Calculated properties

* MgGeN2 (R3m, No. 160), (0001) plane strained biaxially by -1.6%: r2SCAN (remark: without LO-TO splitting) highest Γ-point phonon frequency 853 1/cm